Simulation summary

crystal & symmetry & system & functional & result \\
\hline
Cs5CuSbAs & R3m, rhombohedral & - & PBEsol & CBM effective mass 0.21 m0 \\
Pb2CdS3 & Immm, orthorhombic & +4.5% (001) biaxial strain, out-of-plane dimension fixed & PBEsol & lowest optical phonon frequency at Γ (imaginary shown as negative) -88.43 1/cm \\
MgCdS2 & R-3m & - & HSE06 & formation energy from the elements -0.86 eV per atom \\
AlNiP & P4/nmm, tetragonal & - & HSE06 & lowest optical phonon frequency at Γ (imaginary shown as negative) 86.25 1/cm \\
Sn3Ge2Pb & I-4m2, tetragonal & - & rev-vdW-DF2 & theoretical energy gap 0.00 eV \\
TiZr2N & Immm, orthorhombic & - & HSE06 & lowest optical phonon frequency at Γ (imaginary shown as negative) 175.6 1/cm \\
ordered In0.75Ga0.25P0.75As0.25 & Amm2, orthorhombic & - & r²SCAN+rVV10 & formation energy from the elements -0.37 eV per atom \\
Li2BeSiTe4 & I-4, tetragonal & at 6 GPa & SG4 & mean high-frequency relative permittivity 7.732; long-wavelength index of refraction (isotropic average) 2.781 \\